Calculations on Mo2WS5Se (P3m1) with rVV10 (remark: doubtful: it includes the strain energy of another functional's geometry) yield a formation energy per atom of -0.85 eV atom⁻¹.